Computed values

## bare MgO(100), O atom (bonded to Mo, and to Mg of the surface; O-Mo 1.71 Å, O-surface Mg 2.18 Å) of intact adsorbed MoO2Cl2, coverage 0.71 per nm²
HSE06 ΔSCF on r²SCAN+rVV10 geometries results
remark: not checked against measurements; a bond of the surface opens; less sure, as electrons probably drifted into a level that the hole pulls down
EB(O 1s) − EB(O 1s, O bonded to Mo in MoO2Cl2 gas): -2.59 eV

## InGaZnO4 in P2/m, vanadium (V, which isn't a vacancy) on Ga's site, Ga and Zn ordered in rows, charge +2, atom: O with 1 V at 1.71 Å and 2 Zn at 2.08 Å, 1.7 Å from the defect
r²SCAN ΔSCF results
remark: such values missed their lab check
ΔEB(O 1s) relative to the same site in the perfect lattice: 1.37 eV
O 1s core-level binding energy shift relative to the average over O sites in the perfect crystal: 1.45 eV
initial-state component of the oxygen 1s XPS chemical shift, referenced to the same crystallographic site in the defect-free host: 1.92 eV
ΔEB(O 1s) due to final-state effects (vs. the same site in the pristine host): -0.55 eV

## bare Cu(100) slab, O atom (bonded to H and C, and to Cu of the surface) of intact adsorbed EtOH, adsorbed at an areal density of 0.99/nm²
PBEsol ΔSCF on r²SCAN+rVV10 geometries results
remark: not checked against measurements
core-level O 1s binding-energy shift (relative to O bonded to H and C in gaseous EtOH, after adding the adsorbate-free surface's work function): -1.20 eV

## chlorine-passivated Si(100)-2×1 surface with a single Cl on every dimer atom, O atom (in C2HF3O2; bonded to H and C) of reacted CF3COOH (inserted into a surface Si-Si bond), adsorbed at an areal density of 0.85/nm²
PBEsol ΔSCF on r²SCAN+rVV10 geometries results
remark: not checked against measurements; other products may be lower
ΔBE(O 1s) vs. O bonded to H and C in CF3COOH(g): -2.67 eV

## TiN(001)/m-ZrO2(010)/TiN(001) stack with 5.5 extra O atoms per nm², O atom (bonded to 1 Ti at 1.78 Å and 1 Zr at 2.04 Å with an angle of 149°; 2.0 Å from the defect's centre; 2.0 Å into the monoclinic ZrO2(010) from the electrode's outer plane) at a Ti vacancy (in the electrode's outer plane) in a stack
PBEsol ΔSCF on r²SCAN geometries results
remark: atoms' shifts narrowly missed their lab check; one small model of the interface; includes a wider rearrangement of the stack; atoms move off their sites; the shift's zero is unsure by a few tenths of an eV
O 1s binding energy shift referenced to the average in defect-free monoclinic ZrO2(010) at 3–5.5 Å from the metal: -0.34 eV
O 1s ΔBE, initial-state part (ref. mean line 3–5.5 Å from the metal in defect-free m-ZrO2(010)): 0.13 eV
final-state relaxation contribution to the O 1s binding energy shift relative to the average for atoms 3 to 5.5 Å from the metal in pristine monoclinic ZrO2(010): -0.47 eV

## α-quartz SiO2, Al_{Si}–Ge_{Si}, charge -1, atom: O with 1 Ge at 1.70 Å and 1 Al at 1.74 Å, 1.7 Å from the defect
r²SCAN ΔSCF results
remark: such values missed their lab check
O 1s core-level shift relative to the perfect crystal: -2.32 eV
initial-state O 1s binding-energy shift with respect to the pristine crystal: -1.77 eV
core-hole screening component of the oxygen 1s XPS chemical shift vs. the defect-free crystal: -0.55 eV

## La-doped HfO2/SiO2 dielectric stack on the (001) surface of silicon, O atom (bonded to 2 Si at 1.61 to 1.62 Å with an angle of 130°; 1.3 Å into the amorphous SiO2 from the SiO2/HfO2 interface nearest the channel's upper face) in a stack
HSE06 ΔSCF results
remark: atoms' shifts narrowly missed their lab check; one small model of the interface
O 1s photoelectron peak shift in binding energy, zeroed at the mean line within the amorphous SiO2 film on the channel's upper side: 0.23 eV

## amorphous In-Ga-Zn oxide (In:Ga:Zn = 10:1:1), O atom (neighbours In at 2.11 Å (which has 6 O), In at 2.13 Å (4 O), In at 2.18 Å (6 O), In at 2.26 Å (5 O); 2.7 Å from the defect) at an O vacancy holding two H (charge 0; as two H on metals; the missing O was bonded to 4 In; nearest metals In at 2.1 Å, In at 2.2 Å, In at 2.3 Å, In at 2.3 Å and In at 3.4 Å)
HSE06 ΔSCF on r²SCAN geometries results
remark: not checked against measurements; a learned potential made the glass
O 1s binding energy relative to the average for oxygen in the defect-free film: 0.11 eV